DFT results

Crystal, Symmetry, Case, Functional, Remark, "Change in relaxed cleavage energy per palladium atom (energy of segregation from the crystal to the cleaved surface, negative means embrittlement) [eV]", Relative change in relaxed work of separation with respect to the pure crystal [%]
Rh, Fm-3m, "cleavage through a sheet of Pd on Rh sites in the (111) plane, 4.0 Pd per nm² or 1 per 4 primitive cells of the plane, neutral cell, cut between atomic planes 2.19 Å apart", DFT-r2SCAN, this method missed its lab check; r2SCAN probably overstates the clean faces' magnetism, -0.46, -6.5